{"formula": "Pm₄O₅Se", "sg": "P-3m1, No. 164", "xc": "an optimally tuned hybrid (PBE-based)", "remark": "4f levels left out", "calculated excess of the least direct gap over the band gap, by the optimally tuned hybrid [eV]": 0.36, "tuned share of exact exchange at short range [%]": 36.1, "spread of the Wannier function that it's tuned on [Å²]": 2.59}
{"formula": "In₂Cs₂SiSe₆", "sg": "I4/mcm, No. 140", "xc": "the study of doping limits (r2SCAN+rVV10, against HSE06's band edges)", "p-type doping limit above the valence-band top [eV]": 0.91, "n-type doping limit below the conduction-band bottom [eV]": 0.95, "higher doping limit [eV]": 0.95}
{"formula": "V₃Mn₂Cu₂NaO₁₂", "sg": "C2/c, No. 15", "xc": "r2SCAN meta-GGA", "volume [Å³ per atom]": 12.1}
{"formula": "Zr₁₈CsSi₁₈Te₁₈", "sg": "I4/mmm, No. 139", "xc": "r2SCAN+rVV10", "share of the equilibrium shape on its main form of face [%]": 84, "flatness of the equilibrium shape": 10.54, "elongation of the equilibrium shape": 1, "sphericity of the equilibrium shape": 0.43}